Simulation summary

According to DFT-PBEsol, monoclinic In3Ga3Sb2P4 (space group Cm) has a formation energy per atom of -0.17 eV/atom. At the TM level, monoclinic Ag4S5O (space group C2) (remark: doubtful: it includes the strain energy of another functional's geometry) shows a formation energy per atom of 0.21 eV/atom.